Calculated properties

Crystal  Space group  Case  Theory  Remark  Surface energy [J/m²]
O₅Sr₂Zn₃  Immm  (010) slab, film 6.3 angstroms in thickness  DFT (LDA)  doubtful: it includes the strain energy of another functional's geometry  1.2
Pd₂Se₃  Pbcn  (010) slab, film 13.0 angstroms in thickness  DFT-PBEsol  -  0.7
BaVS3  Cmc21  (110) surface, 23.0 Å film  HISS  doubtful: it includes the strain energy of another functional's geometry  0.3
CdZn2Se3  P3m1  (11-20) surface, 8.2 Å film  PET-OMAD-S (machine-learned potential)  -  0.3